First-principles data

BEEF-vdW run on Fe3Pt (P2/m) finished: density of electronic states g(E) within roughly 0.2 eV on either side of the Fermi level = 0.731 states/eV per atom, Fermi velocity averaged over the Fermi surface = 3.641 10⁵ m/s, spin polarisation in the vicinity of the Fermi level = -60.64 %, largest local magnetic moment (spin contribution) = 2.792 μ_B; vs lab value: Fe3Pt (ordered fcc, Pm-3m): ordered moment = 2.7 μB (for Fe)
hybrid DFT (HSE06) run on Zr2Nb2Ge3 (C2/m, No. 12) finished: density of electronic states g(E) within roughly 0.2 eV on either side of the Fermi level = 0.334 states/eV per atom
WC run on VRh (Cmmm, No. 65), -1% biaxial strain in the (001) plane finished: density of electronic states g(E) within roughly 0.2 eV on either side of the Fermi level = 0.752 states/eV per atom, Fermi velocity averaged over the Fermi surface = 2.668 10⁵ m/s
TM run on Y3PbC (Pm-3m), +1.6% biaxial strain in the (110) plane finished: density of electronic states g(E) within roughly 0.2 eV on either side of the Fermi level = 0.485 states/eV per atom, elastic strain energy = 6.659 meV atom⁻¹, avg. in-plane stress (+ = tension) = 2.851 GPa
DFT (r2SCAN) run on SrCaAu2Sn2 (P-3m1, No. 164) finished: density of electronic states g(E) within roughly 0.2 eV on either side of the Fermi level = 0.317 states/eV per atom
WC run on NbW2Co4 (I4mm, No. 107), on the lattice of NbW2Mo4 finished: density of electronic states g(E) within roughly 0.2 eV on either side of the Fermi level = 1.804 states/eV per atom, spin polarisation in the vicinity of the Fermi level = -34.61 %, largest local magnetic moment (spin contribution) = 1.898 μ_B
DFT (PBEsol) run on Pt3Ag7 (C2/m, No. 12), +0.75% biaxial strain in the (001) plane finished: density of electronic states g(E) within roughly 0.2 eV on either side of the Fermi level = 0.377 states/eV per atom, elastic strain energy = 1.058 meV atom⁻¹, avg. in-plane stress (+ = tension) = 1.393 GPa
DFT (LDA) run on Y2Au5P2 (P4/mmm) finished: density of electronic states g(E) within roughly 0.2 eV on either side of the Fermi level = 0.464 states/eV per atom
DFT (LDA) run on Zr6Ge2N (P-31m, No. 162) finished: density of electronic states g(E) within roughly 0.2 eV on either side of the Fermi level = 0.768 states/eV per atom
WC run on FeTi2Si2 (P4/mbm, No. 127) finished: density of electronic states g(E) within roughly 0.2 eV on either side of the Fermi level = 0.613 states/eV per atom, spin polarisation in the vicinity of the Fermi level = -11.33 %, largest local magnetic moment (spin contribution) = 0.845 μ_B
HISS run on TiTaCu5Pt (Pmm2, No. 25) finished: density of electronic states g(E) within roughly 0.2 eV on either side of the Fermi level = 0.461 states/eV per atom
WC run on FeAuSb4 (P2/m), -1.5% biaxial strain in the (001) plane finished: density of electronic states g(E) within roughly 0.2 eV on either side of the Fermi level = 0.491 states/eV per atom, elastic strain energy = 5.943 meV atom⁻¹, avg. in-plane stress (+ = tension) = -2.924 GPa